Computed values

Compound; Symmetry; Case; Functional; Remark; Result
β-Ga2O3; C2/m; Bi on Ga's site, on the Ga site with 6 O neighbours at a mean 2.00 Å, net spin 1 μB at charge +1 and 0 μB at charge 0; r2SCAN; such energies were too low in their lab check; "vertical emission energy if radiative (electron capture at charge +1) 0.82 eV; vertical photoionization energy (electron release from charge 0) 2.56 eV"
Si dangling bond (Ge, O, Si back bonds) near the interface in HfO2/SiO2/Si0.5Ge0.5(001) strained to match Si; -; 0.4 Å into the Si0.5Ge0.5 from interface 4, the lower (001) face of Si0.5Ge0.5 against SiO2, total charge 0, reaction: Si-H + H2O → Si-OH + H2; r2SCAN+rVV10; "one path at one site in one model; the products have a lower arrangement; not checked against measurements"; "reverse barrier 1.43 eV; reaction energy (final less initial state) 0.98 eV"
elementary step Rh(acac)3* → Rh(acac)2* + acac* on Rh(111) with 3.8 CO nm⁻² preadsorbed; -; 1.57 nm² cell, acac: acetylacetonate; RPBE//rev-vdW-DF2; "DFT didn't follow the whole path; the reactant is unbound in this method, so this means little"; activation barrier from the adsorbed reactant 1.21 eV
the aqueous cleavage of the Ta-O bond of TaO(OH)2-OTaO(OH)2 (a cluster model of Ta2O5) by acid hydrolysis with H3O⁺; -; 6 further explicit waters, etchant at 1 mol/L, hydrolysis; PBE0-D3(BJ)/SMD//B3LYP-D4; "this method missed its lab check; the metal has fewer neighbors than in many solids, so may react far more easily than its film; the metal may hold too few waters; ωB97M-V's barriers on metals are below measured ones; forms with a further bridge, which can be much lower, were left out"; "Gibbs energy barrier at 25 °C (largest rise from the reactants or any minimum reached first) 60.1 kJ/mol; log10 of the Eyring rate per bond in s⁻¹ (25 °C, 1 mol/L of etchant) 2.3"
amorphous form of HfF4; -; ligand transfer F* + Al(C2H5)3 → C2H5* + AlF(C2H5)2, which hands C2H5 to a top Hf atom (originally bonded to 6 F), surface unit cell of 1.39 nm²; HSE06-D3(BJ)//r2SCAN+rVV10; "not checked against measurements; one site of one small amorphous model"; "adsorption energy before reaction (negative if bound) -1.44 eV; reaction energy (from the separated reactants to the separated products) 0.14 eV; reaction energy (from the separated reactants to the adsorbed products, before desorption) -1.85 eV; desorption energy of the gaseous product 1.99 eV"
(0001) surface of β-Si3N4 with NH2 and NH coverages of 6.0 and 6.0 nm⁻²; -; "C atom (in C6H18N3Ti; bonded to 3 H and N; one of 6 alike) of the adsorbed product of the step N-H* + Ti(NMe2)4 → N-Ti(NMe2)3* + HNMe2, surface coverage 0.67 nm⁻²"; r2SCAN ΔSCF on r2SCAN+rVV10 geometries; "not checked against measurements; the product may have lower forms"; "core-level C 1s binding-energy shift (relative to C bonded to 3 H and N in gaseous Ti(NMe2)4, a mean over 8 such atoms) -0.90 eV; initial-state part of the C 1s shift (relative to C bonded to 3 H and N in gaseous Ti(NMe2)4, a mean over 8 such atoms) -0.11 eV; final-state (screening) part of the C 1s shift (relative to C bonded to 3 H and N in gaseous Ti(NMe2)4, a mean over 8 such atoms) -0.79 eV"
TiN(111) with NH adsorbed at 100% of the lattice positions that the next N atoms would occupy; -; "surface N atom (bonded to 3 Ti, and to W of the adsorbate; 0.3 Å above the adsorbate-free surface's top heavy atom) beside the adsorbed product of the step N-H* + WF6 → N-WF5* + HF, surface coverage 1.08 nm⁻²"; RPBE ΔSCF on r2SCAN+rVV10 geometries; "its lab check passed, but had no case like this; an idealized termination; the product may have lower forms"; "core-level N 1s binding energy (from the Fermi level, calibrated to one measured line) 396.70 eV; core-level N 1s binding-energy shift (relative to the substrate's own line) -0.51 eV"
amorphous In-Ga-Zn-O (In:Ga:Zn = 2:1:3); -; Zn atom (bonded to 4 O at 1.95 to 2.05 Å), defect-free, melt-quenched sample 5; HSE06 on r2SCAN geometries; "such values missed their lab check; a learned potential made the glass"; quadrupole coupling C_Q of ⁶⁷Zn 22.1 MHz
CH3I adsorbed on Al-terminated NiAl(100); -; -; detailed balance with unit sticking on r2SCAN+rVV10//rev-vdW-DF2; the same calculation in rev-vdW-DF2 missed its lab check on binding energies; "log10 of the desorption rate constant in s⁻¹ (200 °C) 7.4; log10 of the desorption rate constant in s⁻¹ (300 °C) 8.6; log10 of the desorption rate constant in s⁻¹ (400 °C) 9.5"
isolated Pt atom adsorbed at the B-type ledge of Co(0001) (triangular microfacet geometry); -; -; transition-state theory on RPBE; "the same calculation in r2SCAN+rVV10 missed its lab check on barriers; the adatom is metastable, as it's lower once it enters or rearranges the surface"; "rate per path of descending the step by a hop (25 °C) 1000 s⁻¹; rate per path of descending the step by a hop (100 °C) 70000 s⁻¹; rate per path of descending the step by a hop (250 °C) 8.6e+06 s⁻¹; rate per path of descending the step by a hop (400 °C) 1.2e+08 s⁻¹"
2H-stacked MoSe2 (P63/mmc) in which osmium substitutes for 4.17% of the molybdenum atoms (impurity density 6.7×10²⁰ cm⁻³); -; bulk vdW solid, neutral dopant array, undoped-host lattice parameters from r2SCAN+rVV10, site point group mm2, SOC off; r2SCAN on r2SCAN+rVV10 geometries; "not checked against measurements; another form is close in energy, and other methods may prefer it"; "shift on doping of the lowest level into which the conduction band edge splits -0.098 eV; spectral weight of the lowest level into which the conduction band edge splits 48 %; shift on doping of the second-lowest level into which the conduction band edge splits 0.010 eV; spectral weight of the second-lowest level into which the conduction band edge splits 30 %; shift on doping of the third-lowest level into which the conduction band edge splits 0.069 eV; spectral weight of the third-lowest level into which the conduction band edge splits 7 %"
W; Im-3m; adsorbed atomic N on the (110) surface, unreconstructed, with the step along [1-11], on the vicinal (5 4 -1) surface with terraces 11.6 Å wide, one N per 8.2 Å of step, with N in the terrace's middle, bonded to 3 W of the terrace; PBEsol; converged only to about 0.04 eV; change in the work function from the clean surface's 0.05 eV
the reaction Al(C2H5)2(dmap)* → Al(C2H5)(dmap)* + C2H5* on Al-terminated Ni2Al3(10-11); -; dmap: 1-dimethylamino-2-propoxide; harmonic transition-state theory on r2SCAN+rVV10//rev-vdW-DF2; "the same calculation in rev-vdW-DF2 missed its lab check on barriers; no saddle was found on the path"; "log10 of the forward rate constant in s⁻¹ (200 °C) 8.6; log10 of the forward rate constant in s⁻¹ (300 °C) 9.5; log10 of the forward rate constant in s⁻¹ (400 °C) 10.0; log10 of the backward rate constant in s⁻¹ (300 °C, per site at unit coverages) 3.7; log10 of the reaction probability per collision from the gas (300 °C) 0.0"
bare (-111) surface of monoclinic HfO2; -; "C atom (bonded to 3 H and N; C-N 1.45 Å; one of 9 alike) of intact adsorbed Ta(NMe2)5, surface coverage 0.76 nm⁻²"; r2SCAN ΔSCF on r2SCAN+rVV10 geometries; "not checked against measurements; partly dissociated, with a bond stretched by over 18%"; "core-level C 1s binding-energy shift (relative to C bonded to 3 H and N in gaseous Ta(NMe2)5) 0.13 eV; initial-state part of the C 1s shift (relative to C bonded to 3 H and N in gaseous Ta(NMe2)5) 1.04 eV; final-state (screening) part of the C 1s shift (relative to C bonded to 3 H and N in gaseous Ta(NMe2)5) -0.91 eV"
bond scission in CCC* to give C2* and a carbon adatom on Ru(10-15) with a pre-existing oxygen adlayer of 14.8 atoms per nm²; -; 1.35 nm² surface supercell; r2SCAN+rVV10//rev-vdW-DF2; "the same calculation in rev-vdW-DF2 missed its lab check on clean surfaces' barriers; the surface itself rearranges; the layer rearranges into a higher form than its reference, and a lower one may exist; the search may have missed a lower arrangement of the layer; only an estimate, as no saddle converged"; "activation barrier from the adsorbed reactant 0.54 eV; reverse activation barrier from the separately adsorbed products 1.28 eV; energy of the transition state less that on the clean surface, both relative to the gas 3.46 eV"
zinc-blende AlP; F-43m; Cr on Al's site, charge +1, 2 unpaired electrons, no free-carrier scattering; HSE06 (partly with r2SCAN force constants) + T-matrix and Boltzmann transport; "the same calculation in r2SCAN missed its lab check on dopants that give free carriers; the defect's scattering is probably a little low; leaves out scattering by the defect's spin or reorientation"; "lattice thermal conductivity at 300 K (1e17 defects/cm³) 105 W/(m K); lattice thermal conductivity at 300 K (1e18 defects/cm³) 104 W/(m K); lattice thermal conductivity at 300 K (1e19 defects/cm³) 96.8 W/(m K); lattice thermal conductivity at 300 K (1e20 defects/cm³) 63.8 W/(m K); lattice thermal conductivity at 300 K (1e21 defects/cm³) 26.0 W/(m K)"